Calculated properties

NH adsorbed on the SiCl-precovered Si-terminated CoSi$_2$(111) surface (5.4 SiCl/nm²), 1.12 nm² of surface per periodic cell / rev-vdW-DF2 / net Bader charge on the adsorbate: -1.26 e / work function change on adsorption: -0.10 eV / highest harmonic wavenumber of the adsorbate: 3369 cm-1
gaseous B(nBu)Cl2 / PBE0-D3(BJ) / B-C distance (centre to ligand): 1.556 Å / B-Cl distance (centre to ligand): 1.753 Å / intrinsic atomic orbital charge on the central B: 0.23 e / Bader charge on the central B: 2.02 e
M-phase (P21/c) Hf$_{0.5}$Zr$_{0.5}$O$_2$ (110) film with 8 layers of metal ions and vacuum on both sides, Hf/Zr alternating plane by plane, after adsorption of 2 H$_2$O per side per 38 Å² cell / one-shot HSE06 on r2SCAN+rVV10 orbitals and geometries (remark: not checked against measurements; sensitive to the arrangement of H; the k-mesh can miss a band edge) / ionisation energy (mean of both faces): 6.55 eV / electron affinity (mean of both faces): 0.94 eV / calculated band gap (counting any surface states): 5.61 eV
isolated As⁰–Hg⁰ atom pair, spin-polarized (unrestricted), lowest state found / scalar-relativistic PBE0 (remark: unlike r2SCAN's) / net number of unpaired spins (0.35 Å apart): 3 / net number of unpaired spins (2.2 Å apart): 1
F solute at the Σ9(114)[1$\bar{1}$0] STGB in bcc W, one segregated atom for every 0.85 nm² of boundary / GGA-PBEsol (remark: the same calculation in r2SCAN missed its lab check) / segregation energy from a substitutional site in bulk W (negative if bound) (most stable site): -3.27 eV
gas-phase dissociation CH3CO → CMe + O, parent molecule: acetyl radical / ωB97M-V//ωB97X-D3(BJ) (remark: not checked against measurements) / bond dissociation energy at 0 K: 7.79 eV
freestanding (100)-oriented ZrO$_2$ thin film 6 cation layers thick, cut from the ferroelectric orthorhombic Pca2_1 phase, polar axis ∥ c, uncapped, 1×2 cell, Zr-site Y doping in the first subsurface cation plane, 2 Y and 1 O vacancy per 51 Å² / r2SCAN+rVV10 (remark: not checked against measurements; the doped film is only metastable) / solution energy (taking up bixbyite Y2O3 and giving off monoclinic ZrO2): 0.520 eV per Y / change on doping in the vacuum-level step (face near the dopants minus far face): -0.40 eV
gas-phase dissociative electron attachment e⁻ + Nb(NtBu)Br → Nb(NtBu)⁻ + Br / B2GP-PLYP-D3(BJ)//ωB97X-D3(BJ) (remark: not checked against measurements; spin-contaminated) / thermochemical threshold energy at 0 K: 3.46 eV